Calculated properties

Q: What does GGA-PBEsol give for a single Mo adatom on Cu(111) (remark: the same calculation in r2SCAN+rVV10 missed its lab check on barriers)?
A: The adatom migration barrier for hopping in the most favourable direction is 0.021 eV.

Task: estimate the RPBE result for the Ru monomer on W(110) with a quarter of the first-layer atoms replaced by Ta (remark: not checked against measurements; the added element's arrangement is assumed).
Answer: adatom migration barrier for hopping in the most favourable direction 1.122 eV

Q: What does r²SCAN+rVV10 give for the Co monomer on Mo(110) with a quarter of the first-layer atoms replaced by W (remark: not checked against measurements; functionals disagree on its spin; the added element's arrangement is assumed)?
A: The adatom migration barrier for hopping in the most favourable direction is 0.513 eV.

Task: estimate the RPBE result for an individual W atom on the (10-10) surface of Ru (remark: the same calculation in r2SCAN+rVV10 missed its lab check on barriers; the program warned about an electronic state; the slab's magnetism may be an artefact).
Answer: adatom migration barrier for hopping in the most favourable direction 0.453 eV, hopping diffusion barrier E<sub>hop</sub> along the next-easiest direction after the easiest 1.198 eV and energy barrier for the exchange mechanism with a surface atom 1.450 eV

Task: estimate the RPBE result for one copper adatom on a 1×1 commensurate niobium overlayer two atomic layers thick on Ta(110) (remark: not checked against measurements; the added element's arrangement is assumed).
Answer: adatom migration barrier for hopping in the most favourable direction 0.237 eV